Crystal  Functional  Remark  Result
junction between CdZnO (Cd content 12.5%) and ZnO on a (0001) GaN substrate  HSE06+SOC  this method failed a lab check: barrier for holes  Ev(Cd₀.₁₂₅Zn₀.₈₇₅O) - Ev(ZnO) 0.050 eV
junction between Ba₀.₅Ca₀.₅SnO₃ and LaScO₃ on a (001) Ba₀.₅Ca₀.₅SnO₃ substrate  a dielectric-dependent hybrid+SOC  -  Ev(Ba₀.₅Ca₀.₅SnO₃) - Ev(LaScO₃) -0.692 eV; calculated band gap Eg of Ba₀.₅Ca₀.₅SnO₃ 4.005 eV; calculated band gap Eg of LaScO₃ 6.177 eV
junction between KNbO₃ and SrZrO₃ on a (001) KNbO₃ substrate  a dielectric-dependent hybrid+SOC  -  Ev(KNbO₃) - Ev(SrZrO₃) 0.453 eV; calculated band gap Eg of KNbO₃ 2.889 eV; calculated band gap Eg of SrZrO₃ 5.905 eV
β-AlGaO3/β-Al1.5In0.25Ga0.25O3 on β-Ga2O3(010)  a dielectric-dependent hybrid+SOC  this method failed a lab check: barrier for holes  Ev(β-AlGaO₃) - Ev(β-Al₁.₅In₀.₂₅Ga₀.₂₅O₃) 0.197 eV
junction between PbSnO₃ and KTa₀.₇₅Sb₀.₂₅O₃ on a (001) NdScO₃ substrate  a dielectric-dependent hybrid+SOC  -  Ev(PbSnO₃) - Ev(KTa₀.₇₅Sb₀.₂₅O₃) 0.779 eV; calculated band gap Eg of PbSnO₃ 3.064 eV; calculated band gap Eg of KTa₀.₇₅Sb₀.₂₅O₃ 4.040 eV
Ba0.5Ca0.5ZrO3/YScO3 on SrSnO3(001)  a dielectric-dependent hybrid+SOC  -  Ev(Ba₀.₅Ca₀.₅ZrO₃) - Ev(YScO₃) -0.760 eV; calculated band gap Eg of Ba₀.₅Ca₀.₅ZrO₃ 5.542 eV; calculated band gap Eg of YScO₃ 6.313 eV
junction between β-AlGaO3 and β-(Al0.25Ga0.75)2O3 on a (001) β-(Al0.25Ga0.75)2O3 substrate  a dielectric-dependent hybrid+SOC  this method failed a lab check: barrier for holes  Ev(β-AlGaO3) - Ev(β-(Al0.25Ga0.75)2O3) -0.131 eV